DFT results

compound, theory, remark, log10 of the maximum achievable doping in cm⁻³
"SnSe:Na (N_Na = 10^18.9 cm⁻³, T_growth = 400 °C, anion share = 1)", HSE (33% exact exchange) defect energies in mass action, "in holes, at the solubility limit", 19.25
"hexagonal 4H-SiC with Al at a doping level of 10^18.7 cm⁻³ (growth conditions: 1600 °C, anion share 0.7)", VASP (PBEsol), "in holes, at the solubility limit", 19.55